According to r2SCAN ΔSCF on r2SCAN+rVV10 geometries, an O atom (bonded to Mo, and to In of the surface) of intact adsorbed MoO2Cl2 on C-type (bixbyite) In2O3(111) without adsorbates (coverage 0.56 per nm²) (remark: its lab check passed, but had no case like this; at best metastable, as a reacted form is lower) has an O 1s core-level shift excluding final-state screening, relative to the same line of the substrate of 1.41 eV.
At the r2SCAN ΔSCF on r2SCAN+rVV10 geometries level, an O atom (in C4FeO4; bonded to C; O-C 1.15 Å; one of 2 alike) of the adsorbed product of the step Fe(CO)5 → Fe(CO)4* + CO on α-cristobalite SiO2(101) slab with single (Q3) silanols at a coverage of 4.9 nm⁻² (coverage 0.61 per nm²) (remark: its lab check passed, but had no case like this; the product may have lower forms) shows an O 1s core-level shift excluding final-state screening, relative to the same line of the substrate of 1.05 eV.